Ni4Cu (space group I4/m) by r2SCAN + spin-orbit coupling → magnetocrystalline anisotropy constant 0.28 MJ/m³, MCA energy 0.023 meV per magnetic atom, μ₀H_a 1.2 T, magnetic hardness parameter κ 1.02, theoretical maximum energy product 68 kJ/m³
YFeRu (space group #74) by r2SCAN + spin-orbit coupling → magnetocrystalline anisotropy constant 0.59 MJ/m³, MCA energy 0.19 meV per magnetic atom, μ₀H_a 2.4 T, magnetic hardness parameter κ 1.38, theoretical maximum energy product 78 kJ/m³
Sr₃Fe₂TeO₉ (space group #165) by r2SCAN + spin-orbit coupling → magnetocrystalline anisotropy constant 0.028 MJ/m³, MCA energy 0.016 meV per magnetic atom
Sc₂FeAl₈ (space group #123) by r2SCAN + spin-orbit coupling → magnetocrystalline anisotropy constant -0.060 MJ/m³, MCA energy -0.068 meV per magnetic atom